First-principles data

* (101̄0) surface of AlN with one NH₂ group bound to each outermost aluminum atom and one hydrogen atom to each outermost nitrogen atom, C atom (in C2H3O2, which has no bond to the surface; bonded to 3 H and C) of reacted acetic acid (split into C2H3O2 (with no bond to the surface) and H (on N)), surface concentration Γ = 1.08 nm⁻²: r²SCAN ΔSCF on r²SCAN+rVV10 geometries (remark: not checked against measurements; other products may be lower) C 1s binding energy shift relative to C bonded to 3 H and C in gas-phase AcOH -2.43 eV, initial-state C 1s CLS vs. C with 3 H and one C as nearest neighbors in AcOH vapor -1.19 eV, core-hole screening contribution to the C 1s binding energy shift with respect to C bound to 3 H and another C in gaseous AcOH -1.24 eV
* α-cristobalite SiO₂(101) with 4.9 Q³ silanols/nm², C atom (bonded to H, 2 C and Ga; one of 3 alike) of intact adsorbed Ga(iPr)3, surface concentration Γ = 0.61 nm⁻²: HSE06 ΔSCF on r²SCAN+rVV10 geometries (remark: not checked against measurements) core-level C 1s binding-energy shift (relative to C bonded to H, 2 C and Ga in gaseous Ga(iPr)3) -0.66 eV
* Si0.5Ge0.5(100)-(2×1), with one Cl on each dimer atom, C atom (in C4H10AlO; bonded to 3 H and C; one of 2 alike) of reacted AlMe2(OiPr) (split into C4H10AlClO (with Cl from the slab, with no bond to the surface) and CH3 (on Ge)), coverage 0.82 per nm²: HSE06 ΔSCF on r²SCAN+rVV10 geometries (remark: not checked against measurements; one random arrangement of the alloy; other products may be lower) C 1s XPS chemical shift vs. C bonded to 3 H and one C in gaseous Me2Al(OiPr) -0.78 eV
* bare monoclinic HfO2(-111), C atom (bonded to 2 H, O and C; one of 4 alike) of intact adsorbed Si(OEt)4, coverage 0.76 per nm²: HSE06 ΔSCF on r²SCAN+rVV10 geometries (remark: not checked against measurements) C 1s XPS binding-energy shift from gaseous TEOS C bonded to 2 H, O and C -0.14 eV
* 4H-SiC, Mg-on-Si substitution paired with a Be-on-Si substitution, 4H polytype, charge -2, on the Si site with 4 C at 1.88 to 1.89 Å, atom: C with 1 Be at 1.77 Å, 2 Si at 1.84 to 1.85 Å and 1 Mg at 2.18 Å, 1.8 Å from the defect: HSE06 ΔSCF on r²SCAN geometries (remark: such values missed their lab check; the ground state's spin is unsure; less sure, as charge may have moved towards the hole) C 1s BE shift referenced to the same crystallographic site in the pristine host -1.40 eV, C 1s core-level binding energy shift relative to the average over C sites in the perfect crystal -1.43 eV
* hydroxylated m-ZrO₂(1̄11) at a bridging OH coverage of 4.5 nm⁻², C atom (bonded to 3 H and Al; C-Al 1.99 Å) of intact adsorbed AlMe2(OiPr), surface concentration Γ = 0.75 nm⁻²: HSE06 ΔSCF on r²SCAN+rVV10 geometries (remark: not checked against measurements; a bond of the surface opens) C 1s binding energy shift relative to C bonded to 3 H and Al in gas-phase AlMe2(OiPr) -1.47 eV
* fluorinated bixbyite Y2O3(111), with 3.1 bridging F per nm², C atom (in C3H9Si; bonded to 3 H and Si; C-Si 1.87 Å; one of 2 alike) of reacted SiMe3Cl (split into C3H9Si (on O) and Cl (on Y)), coverage 0.52 per nm²: HSE06 ΔSCF on r²SCAN+rVV10 geometries (remark: not checked against measurements; other products may be lower) ΔBE(C 1s) vs. C bonded to 3 H and 1 Si in Me3SiCl(g) -0.73 eV
* hydroxylated bixbyite In2O3(111), with 3.4 bridging OH per nm², C atom (in C9H24HfN3; bonded to 3 H and N; C-N 1.46 Å; one of 2 alike) of the adsorbed product of the step O-H* + Hf(NEtMe)4 → O-Hf(NEtMe)3* + HNEtMe, coverage 0.56 per nm²: r²SCAN ΔSCF on r²SCAN+rVV10 geometries (remark: not checked against measurements; the product may have lower forms) core-level C 1s binding-energy shift relative to C bonded to 3 H and N in gaseous Hf(NEtMe)4, a mean over 4 such atoms -1.04 eV, ΔEIS(C 1s) relative to C bonded to 3 H and N in gaseous Hf(NEtMe)4, averaged over 4 such atoms -0.23 eV, ΔEFS for C 1s relative to C bonded to 3 H and N in gaseous Hf(NEtMe)4, mean of 4 such atoms -0.81 eV
* bare β-Si3N4(10-10), C atom (in C6H6N; bonded to N and 2 C) of reacted aniline (split into C6H6N (on Si) and H (on N)), coverage 0.76 per nm²: r²SCAN ΔSCF on r²SCAN+rVV10 geometries (remark: not checked against measurements; other products may be lower; less sure, as electrons probably drifted into a level that the hole pulls down) ΔBE(C 1s) vs. C bonded to N and 2 C in C6H5NH2(g) 0.97 eV, final-state (screening) part of the C 1s shift (relative to C bonded to N and 2 C in gaseous aniline) -1.62 eV
* OH/H-terminated Si(100)-(2×1) (one of each per dimer, all OH on the same side of the dimer row), C atom (in a molecule with no bond to the surface; bonded to H, C and N; C-C 1.37 Å, C-N 1.38 Å) of intact adsorbed imidazole, surface concentration Γ = 0.85 nm⁻²: HSE06 ΔSCF on r²SCAN+rVV10 geometries (remark: not checked against measurements; the surface is metastable, as it has a lower form) core-level C 1s binding-energy shift (relative to C bonded to H, C and N in gaseous imidazole, 1.37 and 1.37 Å from its heavy neighbours) -0.16 eV
* hydroxyl-covered (0001) face of alpha-Al₂O₃ bearing 15.3 bridged OH groups per square nanometre, C atom (in C12H29N3Ta; bonded to 2 H, N and C; one of 4 alike) of the adsorbed product of the step O-H* + Ta(NtBu)(NEt2)3 → O-Ta(NtBu)(NEt2)2* + HNEt2, surface concentration Γ = 0.73 nm⁻²: HSE06 ΔSCF on r²SCAN+rVV10 geometries (remark: not checked against measurements; the product may have lower forms) core-level C 1s binding-energy shift (relative to C bonded to 2 H, N and C in gaseous Ta(NtBu)(NEt2)3, a mean over 6 such atoms) -1.59 eV
* zinc-blende InP (F-43m), C on P's site next to Se on P's site, charge 0, atom: C with 4 In at 2.20 to 2.24 Å, part of the defect: PBEsol ΔSCF on r²SCAN geometries (remark: such values missed their lab check; one k-point can split like atoms by about 0.3 eV) C 1s binding energy minus that of carbon substituting for phosphorus in charge state -1 0.28 eV